Calculated properties

According to MACE-MPA-0 (machine-learned potential), ZnGeSe3 (R-3) has a formation energy per atom of -0.26 eV/atom. At the DFT-HSE06 level, Cr6WSi (Pm-3) shows a formation energy per atom of 0.81 eV/atom.